Calculated properties

We ran the study of doping limits (r²SCAN, against HSE06's band edges) on CaO8Zn7 (Cm) and found that its E_CBM − E_pin for n-type doping is -1.44 eV and its E_pin(p-type) − E_VBM is 0.55 eV. When CaGe(BO3)2 (R-3) is calculated with the study of doping limits (r²SCAN, against HSE06's band edges), the E_CBM − E_pin for n-type doping is 1.51 eV, the E_pin(p-type) − E_VBM is 1.47 eV and the doping limit (lesser of n-type and p-type) is 1.47 eV. When Ag2HgS2Se2Sn (C2) is calculated with the study of doping limits (r²SCAN+rVV10, against HSE06's band edges), the E_CBM − E_pin for n-type doping is -0.046 eV and the E_pin(p-type) − E_VBM is 0.29 eV. When Mg2BN2Cl (C2/c) is calculated with the study of doping limits (r²SCAN, against HSE06's band edges), the E_CBM − E_pin for n-type doping is -0.51 eV and the E_pin(p-type) − E_VBM is 2.06 eV. We ran the study of doping limits (r²SCAN, against HSE06's band edges) on CuGaSSe (Cc) and found that its E_CBM − E_pin for n-type doping is 0.56 eV, its E_pin(p-type) − E_VBM is -0.29 eV and its doping limit (lesser of n-type and p-type) is -0.29 eV. We ran the study of doping limits (r²SCAN, against HSE06's band edges) on MgS14Si2Y6 (P3) and found that its E_CBM − E_pin for n-type doping is 0.84 eV and its E_pin(p-type) − E_VBM is 0.85 eV. We ran the study of doping limits (r²SCAN, against HSE06's band edges) on hexagonal Li2O2 (P63/mmc) and found that its E_CBM − E_pin for n-type doping is 2.24 eV and its E_pin(p-type) − E_VBM is -0.69 eV. We ran the study of doping limits (r²SCAN, against HSE06's band edges) on Sr2VN3 (C2/c) and found that its E_CBM − E_pin for n-type doping is -0.91 eV, its E_pin(p-type) − E_VBM is 0.46 eV and its doping limit (lesser of n-type and p-type) is -0.91 eV. We ran the study of doping limits (r²SCAN, against HSE06's band edges) on brownmillerite Al2Ca2O5 and found that its E_CBM − E_pin for n-type doping is 0.65 eV and its E_pin(p-type) − E_VBM is 0.32 eV. When zinc-blende BePo is calculated with the study of doping limits (r²SCAN+rVV10, against HSE06's band edges), the E_CBM − E_pin for n-type doping is 0.96 eV and the E_pin(p-type) − E_VBM is -0.93 eV. When B2Cu2SSe3 (C2) is calculated with the study of doping limits (r²SCAN, against HSE06's band edges), the E_CBM − E_pin for n-type doping is 1.85 eV, the E_pin(p-type) − E_VBM is -1.00 eV and the doping limit (lesser of n-type and p-type) is -1.00 eV. We ran the study of doping limits (r²SCAN, against HSE06's band edges) on wurtzite CdSe (P63mc) and found that its E_CBM − E_pin for n-type doping is -0.98 eV and its E_pin(p-type) − E_VBM is -0.23 eV.